HISS predicts that hexagonal Al6RhZn2 (P-62m) (remark: without LO-TO splitting) has a maximum zone-center phonon frequency (no LO-TO splitting) of 325 cm-1.
r2SCAN meta-GGA predicts that rhombohedral CoNiPt2Si2 (R3m) (remark: without LO-TO splitting) has a maximum zone-center phonon frequency (no LO-TO splitting) of 394 cm-1.
PET-MAD-S 1.6 (machine-learned potential) predicts that Ge4SnTe5 (R-3m) (remark: without LO-TO splitting) has a maximum zone-center phonon frequency (no LO-TO splitting) of 165 cm-1.
SevenNet-0 (machine-learned potential) gives KLuO2 (P63/mmc) (remark: without LO-TO splitting) a maximum zone-center phonon frequency (no LO-TO splitting) of 506 cm-1.
DFT (PBEsol) predicts that trigonal ordered CdSe0.75Te0.25 (P3m1) (remark: without LO-TO splitting) has a maximum zone-center phonon frequency (no LO-TO splitting) of 191 cm-1.
DFT (PBEsol) gives rhombohedral AgI6InNaY (R3) (remark: without LO-TO splitting) a maximum zone-center phonon frequency (no LO-TO splitting) of 160 cm-1.
EAM (force field) predicts that trigonal Al5Ni (P-3m1) (remark: without LO-TO splitting) has a maximum zone-center phonon frequency (no LO-TO splitting) of 300 cm-1.
SG4 gives cubic Bi3In4P (P-43m) (lattice parameters set to In4AsBi3 values) (remark: without LO-TO splitting) a maximum zone-center phonon frequency (no LO-TO splitting) of 253 cm-1.
N12 gives trigonal As3Ga5InSb3 (P3m1) (+2.4% equibiaxial strain in (0001)) (remark: without LO-TO splitting) a maximum zone-center phonon frequency (no LO-TO splitting) of 253 cm-1.
rVV10 gives triclinic HInSe (P-1) (remark: without LO-TO splitting) a maximum zone-center phonon frequency (no LO-TO splitting) of 4259 cm-1.
DFT (PBEsol) predicts that hexagonal N2NbY (P6_3/mmc) (+1.5% equibiaxial strain in (0001)) (remark: without LO-TO splitting) has a maximum zone-center phonon frequency (no LO-TO splitting) of 656 cm-1.
MACE-MPA-0 (machine-learned potential) predicts that cubic BiIn4Sb3 (P-43m) (+1.5% equibiaxial strain in (001)) (remark: without LO-TO splitting) has a maximum zone-center phonon frequency (no LO-TO splitting) of 166 cm-1.